DFT results

A neutral chromium-on-palladium antisite defect (Cr_Pd) (next to 4 Cr and 8 Pd) in VCrPd6 (P4/mmm, #123) (periodic cell with 32 atoms) was studied in HSE, where its density of states within about 0.4 eV of the Fermi level equals 0.552 states/eV per atom, its spin polarisation near the Fermi level equals 27.88 %, its net spin moment of the cell equals 26.55 μB and its largest spin moment on one atom equals 3.729 μB.
PdAg3 (Pmmn, #59) was studied in r²SCAN, where its density of states within about 0.2 eV of the Fermi level equals 0.240 states/eV per atom.
Hafnium on the scandium site (HfSc) in Cs2ScCl5 (P4/mmm, #123) (1 of 4 replaced) was studied in r²SCAN, where its lattice constant a equals 7.511 Å, its lattice constant c equals 5.032 Å, its mean distance from the doped site to its 6 nearest neighbours equals 2.471 Å and its change in volume per atom equals 0.034 %.
A (010) surface slab of IrAsTe (with a thickness of about 12 Å) was studied in r²SCAN, where its ionization energy equals 5.12 eV.
Gold on the silver site (AuAg) (site 2 of 3) in Co3Ag3Cu (R3m, #160) (doped with 8.33% gold) was studied in r²SCAN, where its density of states within about 0.4 eV of the Fermi level equals 0.602 states/eV per atom, its spin polarisation near the Fermi level equals -56.69 %, its net spin moment of the cell equals 22.48 μB and its largest spin moment on one atom equals 2.004 μB.
Within vdW-DF2, sodium on the hafnium site (NaHf) in HfNi2Si2 (I4/mmm, #139) (1 of 5 replaced) is found to have a density of states within about 0.4 eV of the Fermi level of 0.595 states/eV per atom.
Within r²SCAN, arsenic on the silicon site (AsSi) (5-fold site) in SrCuSi3 (I4mm, #107) (1 of 27 replaced) is found to have a density of states within about 0.4 eV of the Fermi level of 0.218 states/eV per atom.
Within r2SCAN+D3(BJ), Cd3Hg5O8 (P1, #1) is found to have a volume of 14.6 Å³/atom.